Simulation summary

rhombohedral BiRu2AsO6 (space group R3) (at 6 GPa) was studied in PBEsol0, where its calculated E_gap equals 0.0 eV. Within PBE+D3(BJ), monoclinic NbSe2Br2 (space group C2/m) (+2.4% biaxial strain in the (001) plane) is found to have a calculated E_gap of 0.6 eV. monoclinic SnGeSSe (space group Pm) (+0.75% shear strain between [010] and [100]) was studied in GW (G0W0 from PBEsol), where its calculated E_gap equals 0.8 eV. Within GW (G0W0 from PBE), antifluorite lithium telluride (space group Fm-3m) is found to have a calculated E_gap of 3.8 eV. monoclinic PtNi7Ge7Si (space group Cm) (-0.8% biaxial strain in the (001) plane) was studied in DFT-PBE, where its calculated E_gap equals 0.0 eV. orthorhombic GeSi2O6 (space group C222) (+2.4% biaxial strain in the (001) plane, other dimensions held) was studied in HSE06@PBE, where its calculated E_gap equals 6.2 eV. orthorhombic Pt4Ni2Ge2Si (space group Amm2) (-2% biaxial strain in the (001) plane) was studied in DFT-PBEsol, where its calculated E_gap equals 0.0 eV. Within PBE+D2, AlBN2 (space group P3m1) is found to have a calculated E_gap of 0.0 eV.